At the HSE06+D3(BJ) level, a neutral Ba vacancy defect (Vac_Ba) in trigonal Ba2Bi2Se5 (P-3m1, No. 164) (36-atom simulation cell) shows a computed widest gap near the Fermi level of 1.106 eV and a computed gap between filled and empty levels of 0.100 eV. At the vdW-DF-cx level, a neutral Se interstitial in Ba2ZnSe3 (Pnma) (48-atom cell) shows a computed widest gap near the Fermi level of 1.271 eV and a computed gap between filled and empty levels of 1.271 eV. According to LC-ωPBE, K2Te3 (Pnma) has a computed widest gap near the Fermi level of 6.073 eV and a computed gap between filled and empty levels of 6.073 eV. According to DSH, a S-for-O substitution (S_O) (site 1 of 3) in monoclinic YGaO3 (C2/c, No. 15) (1-in-24 replacement) has a computed widest gap near the Fermi level of 5.789 eV and a computed gap between filled and empty levels of 5.789 eV. At the vdW-DF2 level, a Lu-for-Te substitution (Lu_Te) (site 3 of 3) in monoclinic arsenic tritelluride (1-in-18 replacement) shows a computed widest gap near the Fermi level of 0.466 eV and a computed gap between filled and empty levels of 0.000 eV. Experimentally, undoped As2Te3 (monoclinic, C2/m) has a band gap of 1.0 eV (0 K). According to DFT (LDA), monoclinic Al8P3As4Sb (Pm, No. 6) has a computed widest gap near the Fermi level of 0.878 eV and a computed gap between filled and empty levels of 0.878 eV. According to DFT (LDA), trigonal InAl3PAs3 (P3m1, No. 156) has a computed widest gap near the Fermi level of 0.925 eV and a computed gap between filled and empty levels of 0.925 eV. According to DD-r2SCANH, a Si-for-B substitution (Si_B) in rhombohedral CrGaB2O6 (R-3, No. 148) (1-in-8 replacement) has a computed widest gap near the Fermi level of 2.308 eV, a computed gap between filled and empty levels of 1.192 eV, a net spin moment of the cell of 13 μB and a largest spin moment on one atom of 3.709 μB. At the TASK level, Se substituting for Li in ferroelectric LiTaO3 (R3c) (1 in 8) (remark: doubtful) shows a computed widest gap near the Fermi level of 1.381 eV. As measured, undoped LiTaO3 (R3c) has a band gap of 4.7 eV. According to DFT (r2SCAN), a Se-for-Mg substitution (Se_Mg) in magnesium metasilicate post-perovskite (1-in-6 replacement) has a computed widest gap near the Fermi level of 2.657 eV and a computed gap between filled and empty levels of 2.657 eV. Experiment gives undoped MgSiO3 (enstatite, Pbca) a band gap of 8.8 eV (300 K, normal-incidence specular reflectance). At the TM level, a neutral Ga-on-As antisite defect (Ga_As) (site 3 of 5) in triclinic Ga7As5Sb2 (P1, No. 1) (28-atom simulation cell) shows a computed widest gap near the Fermi level of 0.282 eV and a computed gap between filled and empty levels of 0.000 eV. At the HSE12 level, Nb substituting for Lu in M-type LuTaO4 (C2/c) (1 in 4) shows a computed widest gap near the Fermi level of 3.065 eV, a computed gap between filled and empty levels of 2.258 eV, a net spin moment of the cell of 2 μB and a largest spin moment on one atom of 1.537 μB. According to DD-r2SCANH, a neutral Y vacancy defect (Vac_Y) in monoclinic Y2ScGaN4 (C2/m, No. 12) (32-atom simulation cell) (remark: doubtful: the moment doesn't fit the electron count, so bands are partly filled on this k-mesh) has a computed widest gap near the Fermi level of 0.790 eV, a computed gap between filled and empty levels of 0.000 eV, a net spin moment of the cell of 2.75 μB and a largest spin moment on one atom of 0.696 μB. At the DFT (r2SCAN) level, an Au-for-Pb substitution (Au_Pb) (6-fold site) in monoclinic PbS (lead(II) sulfide) (P21/m, No. 11) (1-in-16 replacement) shows a computed widest gap near the Fermi level of 1.055 eV and a computed gap between filled and empty levels of 0.000 eV. When undoped PbS (phase not stated) is measured, the band gap is 0.41 eV (direct, bulk). According to HISS, a neutral Hf vacancy defect (Vac_Hf) (site 2 of 2) in monoclinic Hf2TiGeO8 (P2, No. 3) (36-atom simulation cell) has a computed widest gap near the Fermi level of 3.424 eV, a computed gap between filled and empty levels of 3.424 eV, a net spin moment of the cell of 4 μB and a largest spin moment on one atom of 1.194 μB. At the hybrid DFT (HSE06) level, tetragonal YGe2TaO8 (I-4, No. 82) shows a computed widest gap near the Fermi level of 5.061 eV and a computed gap between filled and empty levels of 5.061 eV.